First-principles data

Task: estimate the SCAN+rVV10 result for Al3 Pd1 Sr1 (space group Fmm2).
Answer: cell volume per atom 20 Å3/atom

Q: What does HISS give for Zr3TaC (space group Pm-3m)?
A: The cell volume per atom is 19 Å3/atom.

Task: estimate the TM result for Sc1 Te1 Y1 (space group P4/nmm).
Answer: cell volume per atom 24 Å3/atom

Q: What does PBEsol give for L12 FePd3 (space group Pm-3m)?
A: The cell volume per atom is 14 Å3/atom.